Simulation summary

At the DFT-HSE06 level, ordered Ge₂.₅Si₀.₅N₄ (#216) (under biaxial strain of +1.5% in the (111) plane) shows a theoretical smallest direct gap of 3.049 eV.
According to DFT (LDA), LiHS (Ama2) has a lowest zone-centre optic mode frequency (negative when imaginary) of 67.77 cm-1, an average electronic part of the relative permittivity of 3.458 and a directionally averaged long-wavelength refractive index of 1.860.
According to DFT-HSE06, Ag₂S₂Se₂SnZn (#42) has an average electron effective mass of 0.14 m₀.
According to HSEsol, F₆HfRbTl (#149) has a theoretical band gap of 6.20 eV.